Computed values

Task: estimate the r²SCAN+rVV10 result for Ba₃Pt₂Bi₃ (Cmcm, No. 63).
Answer: Ba 5p electron count per atom (filled states) 6.0, band center ε_5p − EF of occupied Ba states -13.68 eV, Pt 5d electron count per atom (filled states) 9.3, band center ε_5d − EF of occupied Pt states -2.67 eV, Bi 6s electron count per atom (filled states) 1.8 and band center ε_6s − EF of occupied Bi states -10.77 eV

Task: estimate the r²SCAN+rVV10 result for La4As2TeS (Imma).
Answer: La 5d electron count per atom (filled states) 2.0, La 4f electron count per atom (filled states) 0.2, band center ε_4f − EF of occupied La states -2.28 eV, As 4s electron count per atom (filled states) 1.5, band center ε_4s − EF of occupied As states -10.54 eV and As 4p electron count per atom (filled states) 3.7

Task: estimate the r²SCAN+U result for TlCuGaF₆ (C2, No. 5).
Answer: Tl 6s electron count per atom (filled states) 1.9, thallium 6s band centre (filled states only, valence band top at zero) -1.39 eV, Tl 6p electron count per atom (filled states) 0.3, thallium 6p band centre (filled states only, valence band top at zero) -3.17 eV, Cu 3d electron count per atom (filled states) 9.1 and copper 3d band centre (filled states only, valence band top at zero) -3.08 eV

Task: estimate the r²SCAN result for Mg14VZn (P-6m2).
Answer: V 3d electron count per atom (filled states) 4.2, band center ε_3d − EF of occupied V states -1.05 eV, Zn 3d electron count per atom (filled states) 10 and band center ε_3d − EF of occupied Zn states -7.36 eV